Relaxed structures from a DFT study of OH adsorbed on bare Ni(100)

They can include metastable forms and reference structures, such as a clean host or a free molecule. Learned potentials proposed many of the starting structures, and made any amorphous part.

A slab (HNi64O, net moment 48.7 μB), relaxed in r2SCAN+rVV10 with the first 32 atoms held:
66
Lattice="9.8011 0 0 0 9.8011 0 0 0 22" pbc="T T F"
Ni 1.225 1.225 5
Ni 3.675 1.225 5
Ni 6.126 1.225 5
Ni 8.576 1.225 5
Ni 1.225 3.675 5
Ni 3.675 3.675 5
Ni 6.126 3.675 5
Ni 8.576 3.675 5
Ni 1.225 6.126 5
Ni 3.675 6.126 5
Ni 6.126 6.126 5
Ni 8.576 6.126 5
Ni 1.225 8.576 5
Ni 3.675 8.576 5
Ni 6.126 8.576 5
Ni 8.576 8.576 5
Ni 0 0 6.733
Ni 2.45 0 6.733
Ni 4.901 0 6.733
Ni 7.351 0 6.733
Ni 0 2.45 6.733
Ni 2.45 2.45 6.733
Ni 4.901 2.45 6.733
Ni 7.351 2.45 6.733
Ni 0 4.901 6.733
Ni 2.45 4.901 6.733
Ni 4.901 4.901 6.733
Ni 7.351 4.901 6.733
Ni 0 7.351 6.733
Ni 2.45 7.351 6.733
Ni 4.901 7.351 6.733
Ni 7.351 7.351 6.733
Ni 1.228 1.222 8.482
Ni 3.676 1.229 8.489
Ni 6.124 1.222 8.482
Ni 8.576 1.222 8.492
Ni 1.231 3.675 8.479
Ni 3.676 3.676 8.496
Ni 6.12 3.675 8.48
Ni 8.576 3.676 8.485
Ni 1.214 6.132 8.503
Ni 3.675 6.124 8.493
Ni 6.137 6.132 8.503
Ni 8.576 6.138 8.523
Ni 1.212 8.572 8.506
Ni 3.675 8.577 8.494
Ni 6.138 8.572 8.506
Ni 8.576 8.572 8.533
Ni 0.007 4.872 10.149
Ni 7.344 4.872 10.149
Ni 2.454 0.001 10.157
Ni 4.896 0 10.157
Ni 7.33 0.049 10.167
Ni 0.019 0.051 10.167
Ni 0.001 2.461 10.16
Ni 2.446 2.451 10.161
Ni 4.906 2.45 10.161
Ni 7.352 2.46 10.16
Ni 2.447 4.904 10.159
Ni 4.904 4.904 10.159
Ni 2.462 7.352 10.163
Ni 4.889 7.352 10.163
Ni 0.059 7.332 10.293
Ni 7.291 7.33 10.291
O 8.574 7.667 11.669
H 8.574 7.023 12.388

A slab (HNi64O, net moment 41 μB), relaxed in rev-vdW-DF2 with the first 32 atoms held:
66
Lattice="9.8913 0 0 0 9.8913 0 0 0 22.2024" pbc="T T F"
Ni 1.236 1.236 5.046
Ni 3.709 1.236 5.046
Ni 6.182 1.236 5.046
Ni 8.655 1.236 5.046
Ni 1.236 3.709 5.046
Ni 3.709 3.709 5.046
Ni 6.182 3.709 5.046
Ni 8.655 3.709 5.046
Ni 1.236 6.182 5.046
Ni 3.709 6.182 5.046
Ni 6.182 6.182 5.046
Ni 8.655 6.182 5.046
Ni 1.236 8.655 5.046
Ni 3.709 8.655 5.046
Ni 6.182 8.655 5.046
Ni 8.655 8.655 5.046
Ni 0 0 6.795
Ni 2.473 0 6.795
Ni 4.946 0 6.795
Ni 7.419 0 6.795
Ni 0 2.473 6.795
Ni 2.473 2.473 6.795
Ni 4.946 2.473 6.795
Ni 7.419 2.473 6.795
Ni 0 4.946 6.795
Ni 2.473 4.946 6.795
Ni 4.946 4.946 6.795
Ni 7.419 4.946 6.795
Ni 0 7.419 6.795
Ni 2.473 7.419 6.795
Ni 4.946 7.419 6.795
Ni 7.419 7.419 6.795
Ni 3.709 3.709 8.521
Ni 1.249 1.249 8.583
Ni 3.709 1.239 8.563
Ni 6.17 1.249 8.583
Ni 8.655 1.232 8.562
Ni 1.238 3.709 8.563
Ni 6.18 3.709 8.563
Ni 8.655 3.709 8.553
Ni 1.249 6.17 8.583
Ni 3.709 6.18 8.563
Ni 6.17 6.17 8.583
Ni 8.655 6.186 8.562
Ni 1.232 8.655 8.562
Ni 3.709 8.655 8.553
Ni 6.186 8.655 8.562
Ni 8.655 8.655 8.567
Ni 0.001 0.002 10.261
Ni 7.417 0.002 10.261
Ni 2.447 2.447 10.305
Ni 4.971 2.447 10.305
Ni 7.433 2.477 10.255
Ni 9.876 2.477 10.255
Ni 7.433 4.942 10.255
Ni 9.876 4.942 10.255
Ni 2.447 4.972 10.305
Ni 4.971 4.972 10.305
Ni 0.001 7.417 10.261
Ni 2.477 7.433 10.255
Ni 4.942 7.433 10.255
Ni 7.417 7.417 10.261
Ni 2.477 9.877 10.255
Ni 4.942 9.877 10.255
O 3.709 3.71 11.403
H 3.709 3.71 12.381

A slab (HNi64O, net moment 41 μB), relaxed in vdW-DF2 with the first 32 atoms held:
66
Lattice="10.2343 0 0 0 10.2343 0 0 0 22.9724" pbc="T T F"
Ni 1.279 1.279 5.221
Ni 3.837 1.279 5.221
Ni 6.397 1.279 5.221
Ni 8.955 1.279 5.221
Ni 1.279 3.837 5.221
Ni 3.837 3.837 5.221
Ni 6.397 3.837 5.221
Ni 8.955 3.837 5.221
Ni 1.279 6.397 5.221
Ni 3.837 6.397 5.221
Ni 6.397 6.397 5.221
Ni 8.955 6.397 5.221
Ni 1.279 8.955 5.221
Ni 3.837 8.955 5.221
Ni 6.397 8.955 5.221
Ni 8.955 8.955 5.221
Ni 0 0 7.031
Ni 2.558 0 7.031
Ni 5.118 0 7.031
Ni 7.676 0 7.031
Ni 0 2.558 7.031
Ni 2.558 2.558 7.031
Ni 5.118 2.558 7.031
Ni 7.676 2.558 7.031
Ni 0 5.118 7.031
Ni 2.558 5.118 7.031
Ni 5.118 5.118 7.031
Ni 7.676 5.118 7.031
Ni 0 7.676 7.031
Ni 2.558 7.676 7.031
Ni 5.118 7.676 7.031
Ni 7.676 7.676 7.031
Ni 3.838 3.838 8.812
Ni 8.955 3.838 8.85
Ni 3.838 8.955 8.85
Ni 1.295 1.296 8.887
Ni 3.838 1.282 8.862
Ni 6.38 1.296 8.887
Ni 8.955 1.275 8.859
Ni 1.282 3.838 8.862
Ni 6.393 3.838 8.862
Ni 1.295 6.38 8.887
Ni 3.838 6.394 8.862
Ni 6.38 6.38 8.887
Ni 8.955 6.401 8.859
Ni 1.275 8.955 8.859
Ni 6.401 8.955 8.859
Ni 8.955 8.955 8.864
Ni 0.001 0.001 10.61
Ni 7.675 0.001 10.61
Ni 7.693 2.563 10.605
Ni 10.217 2.563 10.605
Ni 7.693 5.113 10.605
Ni 10.217 5.113 10.605
Ni 0.001 7.675 10.61
Ni 2.563 7.693 10.605
Ni 5.113 7.693 10.605
Ni 7.675 7.675 10.61
Ni 2.563 10.217 10.605
Ni 5.113 10.217 10.605
Ni 2.518 2.519 10.666
Ni 5.157 2.519 10.666
Ni 2.518 5.158 10.666
Ni 5.157 5.157 10.666
O 3.837 3.839 11.785
H 3.838 3.839 12.759

A slab (HNi64O, net moment 43.5 μB), relaxed in RPBE with the first 32 atoms held:
66
Lattice="10.0491 0 0 0 10.0491 0 0 0 22.5566" pbc="T T F"
Ni 1.256 1.256 5.127
Ni 3.768 1.256 5.127
Ni 6.281 1.256 5.127
Ni 8.793 1.256 5.127
Ni 1.256 3.768 5.127
Ni 3.768 3.768 5.127
Ni 6.281 3.768 5.127
Ni 8.793 3.768 5.127
Ni 1.256 6.281 5.127
Ni 3.768 6.281 5.127
Ni 6.281 6.281 5.127
Ni 8.793 6.281 5.127
Ni 1.256 8.793 5.127
Ni 3.768 8.793 5.127
Ni 6.281 8.793 5.127
Ni 8.793 8.793 5.127
Ni 0 0 6.903
Ni 2.512 0 6.903
Ni 5.025 0 6.903
Ni 7.537 0 6.903
Ni 0 2.512 6.903
Ni 2.512 2.512 6.903
Ni 5.025 2.512 6.903
Ni 7.537 2.512 6.903
Ni 0 5.025 6.903
Ni 2.512 5.025 6.903
Ni 5.025 5.025 6.903
Ni 7.537 5.025 6.903
Ni 0 7.537 6.903
Ni 2.512 7.537 6.903
Ni 5.025 7.537 6.903
Ni 7.537 7.537 6.903
Ni 1.27 1.27 8.724
Ni 3.768 1.26 8.703
Ni 6.266 1.27 8.724
Ni 8.793 1.251 8.7
Ni 1.26 3.769 8.703
Ni 3.768 3.769 8.661
Ni 6.277 3.768 8.703
Ni 8.793 3.768 8.691
Ni 1.27 6.267 8.724
Ni 3.768 6.277 8.703
Ni 6.266 6.267 8.724
Ni 8.793 6.286 8.7
Ni 1.251 8.793 8.7
Ni 3.768 8.793 8.691
Ni 6.285 8.793 8.7
Ni 8.793 8.793 8.704
Ni 0.001 0.001 10.417
Ni 7.536 0.001 10.417
Ni 7.553 2.516 10.411
Ni 10.033 2.516 10.411
Ni 7.553 5.021 10.411
Ni 10.033 5.021 10.411
Ni 0.001 7.536 10.417
Ni 7.536 7.536 10.417
Ni 2.516 7.553 10.411
Ni 5.021 7.553 10.411
Ni 2.516 10.034 10.411
Ni 5.021 10.034 10.411
Ni 2.486 2.486 10.467
Ni 5.05 2.486 10.467
Ni 2.486 5.051 10.467
Ni 5.051 5.051 10.467
O 3.768 3.769 11.617
H 3.769 3.769 12.591
